Crystal & Symmetry & Method & Result \\
\hline
Al$_2$FeCa$_2$Si$_4$BO$_{16}$ & #2 & r2SCAN+U & VB1–VB2 splitting in the spin channel of the VBM 0.09 eV; energy distance to the opposite-spin VBM 0.00 eV \\
Ba8FeNb6O24 & C2/m & r2SCAN+U & VB1–VB2 splitting in the spin channel of the VBM 1.29 eV \\
Tl3Cr2Cl9 & P63/mmc & r2SCAN+U+rVV10 & VB1–VB2 splitting in the spin channel of the VBM 0.00 eV \\
Cu$_2$SmO$_4$ & #15 & DFT (r2SCAN) & VB1–VB2 splitting in the spin channel of the VBM 0.76 eV \\
V$_2$Co$_2$MgO$_8$ & #12 & r2SCAN+U & VB1–VB2 splitting in the spin channel of the VBM 0.06 eV \\
IrBa$_2$KO$_4$ & #139 & DFT (r2SCAN) & VB1–VB2 splitting in the spin channel of the VBM 0.30 eV \\
RuCaF$_5$ & #15 & DFT (r2SCAN) & VB1–VB2 splitting in the spin channel of the VBM 0.00 eV \\
PuCa$_3$Na$_2$O$_6$ & #12 & DFT (r2SCAN) & VB1–VB2 splitting in the spin channel of the VBM 0.11 eV \\
USc$_2$K$_2$Se$_6$ & #12 & r2SCAN+rVV10 & VB1–VB2 splitting in the spin channel of the VBM 0.00 eV \\
ErCrO3 & Pnma & r2SCAN+U & VB1–VB2 splitting in the spin channel of the VBM 0.00 eV \\
YbKCs$_2$Br$_6$ & #225 & r2SCAN+rVV10 & VB1–VB2 splitting in the spin channel of the VBM 0.00 eV \\
NbRhNiO$_6$ & #102 & r2SCAN+U & VB1–VB2 splitting in the spin channel of the VBM 0.05 eV \\